Be2B3C2N7 in P1; the Bethe-Salpeter equation (on r²SCAN's bands); E_b^BSE (lowest singlet exciton) 0.446 eV; energy of the lowest singlet exciton relative to the lowest triplet 111.5 meV; oscillator strength of the first bright exciton along its strongest polarization direction 7.2 per nm³; total oscillator strength per unit volume of the lowest-energy bright exciton 2.39 per nm³; offset above S_1 of the lowest singlet exciton that is not optically dark 0.000 meV; energy separation from S_1 to the first bright excitonic state 0.000 meV
cesium strontium iodide CsSr2I5 in Cmcm; the Bethe-Salpeter equation (on r²SCAN's bands); E_b^BSE (lowest singlet exciton) 1.030 eV; energy separation from S_1 to the first bright excitonic state 232 meV; offset above S_1 of the lowest singlet exciton that is not optically dark 0.000 meV; total oscillator strength per unit volume of the lowest-energy bright exciton 0.49 per nm³; oscillator strength of the first bright exciton along its strongest polarization direction 1.5 per nm³; energy of the lowest singlet exciton relative to the lowest triplet 99.0 meV
XeF2 in I4/mmm; the Bethe-Salpeter equation (on r²SCAN's bands); E_b^BSE (lowest singlet exciton) 2.616 eV; energy of the lowest singlet exciton relative to the lowest triplet 744.4 meV; oscillator strength of the first bright exciton along its strongest polarization direction 0.9 per nm³; total oscillator strength per unit volume of the lowest-energy bright exciton 0.57 per nm³; offset above S_1 of the lowest singlet exciton that is not optically dark 1596 meV; energy separation from S_1 to the first bright excitonic state 1596 meV
sodium actinium oxide NaAcO2 in P21/c, gap: HSE06; the Bethe-Salpeter equation (on r²SCAN's bands); E_b^BSE (lowest singlet exciton) 0.325 eV; energy separation from S_1 to the first bright excitonic state 0.000 meV; offset above S_1 of the lowest singlet exciton that is not optically dark 0.000 meV; total oscillator strength per unit volume of the lowest-energy bright exciton 0.37 per nm³; oscillator strength of the first bright exciton along its strongest polarization direction 1.1 per nm³; energy of the lowest singlet exciton relative to the lowest triplet 26.1 meV